Computed values

We ran r2SCAN on Zr4AlPb2N2 (P63/mmc) and found that its magnetic moment per atom is 0.00 μB per atom.
When a Sc3BO6(100) slab (Pnma) is calculated with r2SCAN, the surface energy per unit area is 1.49 J m-2.